According to PBE, TaGeSi [I4mm] has a density of 9.992 g/cm^3, an average nearest-neighbor distance of 2.733 Å, a length of lattice vector a of 3.343 Å, a c lattice constant of 8.378 Å and a ⟨dNN⟩ (Ta site, 10-fold coordination) of 2.753 Å.
According to PBE, monoclinic ordered Si0.3Ge0.7 [Cm] has a density of 4.318 g/cm^3, an average nearest-neighbor distance of 2.435 Å, a length of lattice vector a of 13.29 Å, a unit-cell edge length b of 4.011 Å, a c lattice constant of 9.823 Å and a conventional unit cell angle β of 119.5 °.
At the PBEsol level, cubic WS3 [Pm-3m] shows a density of 4.662 g/cm^3, an average nearest-neighbor distance of 2.319 Å, a length of lattice vector a of 4.638 Å and a ⟨dNN⟩ (S site, 2-fold coordination) of 2.319 Å.
At the PBE level, Bi2ScAlO6 [P4/mmm] shows a density of 7.940 g/cm^3, an average nearest-neighbor distance of 2.082 Å, a length of lattice vector a of 3.968 Å, a c lattice constant of 7.783 Å and a ⟨dNN⟩ (Bi site, 12-fold coordination) of 2.788 Å.
At the LDA level, hexagonal ordered ZnBr1.5I0.5 [P-6m2] shows a density of 4.851 g/cm^3, an average nearest-neighbor distance of 2.525 Å, a length of lattice vector a of 4.374 Å, a c lattice constant of 10.28 Å and a ⟨dNN⟩ (Zn site, 5-fold coordination) of 2.543 Å.
At the PBEsol level, tetragonal CaScGaC2 [P-4m2] shows a density of 3.612 g/cm^3, an average nearest-neighbor distance of 2.365 Å, a length of lattice vector a of 3.940 Å, a c lattice constant of 5.295 Å and a ⟨dNN⟩ (Ca site, 4-fold coordination) of 2.359 Å.
At the PBEsol level, SnCSi2O8 [P3m1] shows a density of 2.493 g/cm^3, an average nearest-neighbor distance of 1.533 Å, a length of lattice vector a of 5.279 Å, a c lattice constant of 8.689 Å and a ⟨dNN⟩ (C site, 4-fold coordination) of 1.368 Å.
According to r²SCAN, Y2Zr2O7 pyrochlore (-0.8% biaxial strain in the (001) plane) has a density of 5.489 g/cm^3, an average nearest-neighbor distance of 2.127 Å, a minimum first-shell distance around O of 2.075 Å, a maximum distance from O to its first-shell neighbors of 2.264 Å and an εzz (z normal to the (001) plane) of 0.531 %.
According to PBEsol, Sr2InMnO5F [Pmmm] (remark: not the ground state) has a density of 5.778 g/cm^3, an average nearest-neighbor distance of 2.077 Å, a length of lattice vector a of 3.952 Å, a unit-cell edge length b of 4.040 Å, a c lattice constant of 7.992 Å and a ⟨dNN⟩ (In site, 6-fold coordination) of 2.052 Å.
At the PBE level, tetragonal PtAl3 [P4/mmm] shows a density of 7.297 g/cm^3, an average nearest-neighbor distance of 2.727 Å, a length of lattice vector a of 2.839 Å, a c lattice constant of 7.794 Å and a ⟨dNN⟩ (Pt site, 12-fold coordination) of 2.739 Å.
In the lab, Ag (cubic, Fm-3m) shows a density of 10.49 g/cm³. At the PBEsol level, cubic Ag [Im-3m] shows a density of 10.70 g/cm^3, an average nearest-neighbor distance of 2.792 Å, a length of lattice vector a of 3.223 Å and a ⟨dNN⟩ (Ag site, 8-fold coordination) of 2.792 Å.
As measured, GeSb2Te4 (R-3m) has a density of 6.467 g/cm³ (stable, layered, calculated from lattice parameters) and a = 4.24, c = 41.125 Å (stable, layered). At the rVV10 level, hexagonal GeSb2Te4 shows a density of 6.201 g/cm^3, an average nearest-neighbor distance of 3.053 Å, a length of lattice vector a of 4.381 Å, a c lattice constant of 39.95 Å and a ⟨dNN⟩ (Te site, 6-fold coordination) of 3.200 Å.
According to PBE, monoclinic Ga6AlSb2As5 [Cm] has a density of 4.953 g/cm^3, an average nearest-neighbor distance of 2.515 Å, a length of lattice vector a of 18.11 Å, a unit-cell edge length b of 4.165 Å, a c lattice constant of 10.19 Å and a conventional unit cell angle β of 111.9 °.
According to rev-vdW-DF2, 1T-SnSSe has a density of 5.162 g/cm^3, an average nearest-neighbor distance of 2.657 Å, a length of lattice vector a of 3.776 Å, a c lattice constant of 5.985 Å and a ⟨dNN⟩ (Sn site, 6-fold coordination) of 2.671 Å.
At the PBEsol level, orthorhombic BaCoSO [Cmcm] (spins alternating (001) planes) shows a density of 5.582 g/cm^3 and an average nearest-neighbor distance of 2.219 Å.
Experiment gives LiTaO3 (R3c) a density of 7.4564 g/cm³ (single crystal). According to r²SCAN, ilmenite-type LiTaO3 has a density of 7.012 g/cm^3, an average nearest-neighbor distance of 1.954 Å, a length of lattice vector a of 5.213 Å, a c lattice constant of 14.24 Å and a ⟨dNN⟩ (Ta site, 6-fold coordination) of 1.999 Å.